crystal, symmetry, system, functional, remark, result
monoclinic SnReSe4, P2/m, -, PBEsol, "doubtful: the run may have ended in a false, metastable or unconverged electronic or spin state", N(E) within ~0.2 eV of E_F 0.668 states/eV per atom; spin polarization P close to the Fermi level 17.13 %; maximum site-projected spin moment 0.654 μ_B
orthorhombic TiRuO4, Cmmm, -, PBEsol, -, N(E) within ~0.2 eV of E_F 0.690 states/eV per atom
CoMnAs2, Pmn21, -, LDA, -, N(E) within ~0.2 eV of E_F 0.890 states/eV per atom; spin polarization P close to the Fermi level -62.35 %; maximum site-projected spin moment 1.370 μ_B
cubic platinum monogermanide (PtGe), F-43m, -, PBEsol, -, N(E) within ~0.2 eV of E_F 0.424 states/eV per atom; average Fermi velocity 9.453 10⁵ m/s
PbCdSe2, P4/mmm, -, PBEsol, -, N(E) within ~0.2 eV of E_F 0.164 states/eV per atom; average Fermi velocity 6.619 10⁵ m/s; shear modulus (VRH average) 27.14 GPa; E_Hill 70.73 GPa; elastic stiffness constant C11 94.07 GPa; elastic stiffness constant C12 58.97 GPa
HfTi2NiSi4, Pm, -0.75% biaxial strain in the (100) plane, PBEsol, -, N(E) within ~0.2 eV of E_F 0.577 states/eV per atom; energy relative to the unstrained structure 1.356 meV per atom; mean in-plane normal stress in the tension-positive convention -1.790 GPa
CuBr2, C2/m, at 3 GPa, rVV10, -, N(E) within ~0.2 eV of E_F 0.814 states/eV per atom; average Fermi velocity 3.106 10⁵ m/s; shear modulus (VRH average) 13.77 GPa; E_Hill 37.38 GPa; Poisson's ratio (Voigt–Reuss–Hill average) 0.358
tetragonal AuZr2, I4/mmm, fixed CuZr2 cell, PBE, doubtful, N(E) within ~0.2 eV of E_F 0.496 states/eV per atom
L21 Rh2CuSn, -, -, PBEsol, -, N(E) within ~0.2 eV of E_F 0.387 states/eV per atom; average Fermi velocity 5.199 10⁵ m/s
tetragonal SrTi2ZrO6, P4/mmm, pressure: 12 GPa, PBE, -, N(E) within ~0.2 eV of E_F 0.477 states/eV per atom
C40 vanadium disilicide, -, "+3% biaxial strain parallel to (0001), zero out-of-plane strain", PBEsol, -, N(E) within ~0.2 eV of E_F 0.570 states/eV per atom; energy relative to the unstrained structure 28.91 meV per atom; mean in-plane normal stress in the tension-positive convention 11.61 GPa
monoclinic MoW2GeSi5, Cm, -, r2SCAN, -, N(E) within ~0.2 eV of E_F 0.077 states/eV per atom
CuAgIn5Sn, P4mm, at 1.5 GPa, PBEsol, doubtful, N(E) within ~0.2 eV of E_F 0.340 states/eV per atom
orthorhombic TaW, Cmmm, +1.5% strain applied along the [100] axis, RPBE, -, N(E) within ~0.2 eV of E_F 0.782 states/eV per atom; average Fermi velocity 6.056 10⁵ m/s; energy relative to the unstrained structure 2.370 meV per atom; tension-positive uniaxial stress 3.110 GPa
monoclinic Ti4CN3, C2/m, "+2% biaxial strain parallel to (010), zero out-of-plane strain", PBEsol, -, N(E) within ~0.2 eV of E_F 0.392 states/eV per atom
hexagonal Ni6BAs2, P-62m, fixed Ni6BSi2 cell, RPBE, -, N(E) within ~0.2 eV of E_F 0.189 states/eV per atom
orthorhombic Mg6SnP, Amm2, -, RPBE, doubtful, N(E) within ~0.2 eV of E_F 0.361 states/eV per atom
Hg3InGa2C3, P-62m, -, r2SCAN, doubtful, N(E) within ~0.2 eV of E_F 0.167 states/eV per atom
GePbCSn, P3m1, -, r2SCAN, -, N(E) within ~0.2 eV of E_F 0.292 states/eV per atom
C15 HfZn2, Fd-3m, +3% shear strain between [001] and [110], PBEsol, -, N(E) within ~0.2 eV of E_F 1.115 states/eV per atom; energy relative to the unstrained structure 2.831 meV per atom; shear component of the stress tensor 1.974 GPa
tetragonal CuAuSn, I4/mmm, "-4.5% biaxial strain parallel to (110), zero out-of-plane strain", PBE, -, N(E) within ~0.2 eV of E_F 0.278 states/eV per atom; energy relative to the unstrained structure 61.97 meV per atom; mean in-plane normal stress in the tension-positive convention -13.34 GPa
rhombohedral ordered ZnSe0.5Te0.5, R-3m, -, PBEsol, -, N(E) within ~0.2 eV of E_F 0.332 states/eV per atom; average Fermi velocity 5.909 10⁵ m/s
monoclinic SnTiMoTe6, Cm, -, r2SCAN, -, N(E) within ~0.2 eV of E_F 0.485 states/eV per atom
monoclinic SiAl5, C2/m, -, optB88-vdW, doubtful, N(E) within ~0.2 eV of E_F 0.374 states/eV per atom